Simulation summary

unsupported (101) nanosheet comprising 2 cationic layers of t-Hf0.5Zr0.5O2 (P42/nmc), 3.6 × 3.6 × 5.2 Å cell setting, Hf/Zr ordered in alternate layers, 4 O removed per 45 Å² of each surface and 2 F added per atom removed by r2SCAN+rVV10 (remark: not checked against measurements; the film left that phase as it relaxed, and what it became depends on the search) => cation layer 1–2 spacing (numbering from the higher-E_vac side) 3.713 Å
freestanding corundum-type Ga2O3 (α phase, R-3c) nanosheet with (10-10) faces and a thickness of 10 cation layers, Miller indices referred to a 5.0 × 5.0 × 13.4 Å cell, 3 H2O adsorbed per 67 Å² surface cell on each side by r2SCAN+rVV10 (remark: not checked against measurements) => cation-plane spacing d(1–2), numbered from the outermost plane, mean of top and bottom 1.479 Å, cation-plane spacing d(2–3), numbered from the outermost plane, mean of top and bottom 1.458 Å, cation-plane spacing d(3–4), numbered from the outermost plane, mean of top and bottom 1.434 Å, cation-plane spacing d(4–5), numbered from the outermost plane, mean of top and bottom 1.441 Å, cation-plane spacing d(5–6), numbered from the outermost plane, mean of top and bottom 1.437 Å
unsupported ultrathin film of rutile-phase TiO2 (P42/mnm) consisting of 4 cation planes parallel to (110), 2×1 supercell of 38 Å², on each face 1 O sites each replaced by 2 Cl by r2SCAN+rVV10 (remark: not checked against measurements) => cation-plane spacing d(1–2), numbered from the outermost plane, mean of top and bottom 3.295 Å, cation-plane spacing d(2–3), numbered from the outermost plane, mean of top and bottom 3.279 Å